Simulation summary

* AgLu2Pd [P4/mmm, no. 123], on the lattice of Sc2PdAg: MACE-MPA-0 (machine-learned potential) lowest optical phonon at the zone centre (negative if imaginary) 64.64 cm⁻¹
* BaPb3Pt [I4mm, no. 107]: r2SCAN meta-GGA lowest optical phonon at the zone centre (negative if imaginary) 39.82 cm⁻¹
* NbMoSi4 [C2/m], at 4.5 GPa: SevenNet-l3i5 (machine-learned potential) lowest optical phonon at the zone centre (negative if imaginary) 165.5 cm⁻¹
* alpha-N [Pa-3, no. 205], at 3 GPa: rVV10 (remark: doubtful: the result may have an error that comes from the set-up or the analysis) lowest optical phonon at the zone centre (negative if imaginary) 24.83 cm⁻¹
* LaCoP [I41md], +1.6% biaxial strain in the (001) plane: HSE06 hybrid DFT lowest optical phonon at the zone centre (negative if imaginary) 72.10 cm⁻¹
* ordered Cs0.5Rb1.5S [P-4m2, no. 115]: DFT (PBEsol) lowest optical phonon at the zone centre (negative if imaginary) 43.67 cm⁻¹, mean electronic relative permittivity 3.367, long-wavelength refractive index (mean over directions) 1.835
* BaCu2Mg2 [I4/mmm, no. 139], -1.5% uniaxial strain along [001]: PET-OMat-S (machine-learned potential) lowest optical phonon at the zone centre (negative if imaginary) 91.14 cm⁻¹
* Ba2CoCu2O2S2 [I4/mmm, no. 139], at 3 GPa: PET-OMat-S (machine-learned potential) (remark: doubtful: it relaxed to a cell whose proportions differ from the given one's by over 8%) lowest optical phonon at the zone centre (negative if imaginary) 52.69 cm⁻¹
* CeAg2Cd [Fm-3m], on the lattice of CeAg2In: SevenNet-0 (machine-learned potential) lowest optical phonon at the zone centre (negative if imaginary) 69.97 cm⁻¹
* Ar [Pm-3n, no. 223], at 6 GPa: rVV10 (remark: doubtful: two programs disagree under rVV10) lowest optical phonon at the zone centre (negative if imaginary) 60.08 cm⁻¹
* Al3InN2P2 [P3m1, no. 156]: PET-OMat-S (machine-learned potential) lowest optical phonon at the zone centre (negative if imaginary) 59.60 cm⁻¹
* L12 Pd3V, +2.4% biaxial strain in the (111) plane, other dimensions held: SevenNet-0 (machine-learned potential) (remark: not the ground state) lowest optical phonon at the zone centre (negative if imaginary) -67.65 cm⁻¹
* AlCoNi2 [R-3m, no. 166], on the lattice of CoNi2Cu: r2SCAN meta-GGA lowest optical phonon at the zone centre (negative if imaginary) 99.71 cm⁻¹
* HfN6Ta2V3 [P-6m2, no. 187]: PET-OMat-S (machine-learned potential) lowest optical phonon at the zone centre (negative if imaginary) 64.98 cm⁻¹
* BiLu2O6Y [R3, no. 146], on the lattice of Lu2BiSbO6: DFT (PBEsol) lowest optical phonon at the zone centre (negative if imaginary) 73.76 cm⁻¹, mean electronic relative permittivity 4.949, long-wavelength refractive index (mean over directions) 2.225, birefringence (extraordinary less ordinary index) -0.068
* H [P63/mmc], at 2 GPa: HSE06+D3 (remark: doubtful: two programs disagree under rVV10) lowest optical phonon at the zone centre (negative if imaginary) -206.2 cm⁻¹